{"compound": "mercury iron bromide HgFe2Br8", "space_group": "C2/m", "method": "r2SCAN+U+rVV10", "avg. spin mag. moment per Fe (own + induced) [Bohr magnetons]": 5}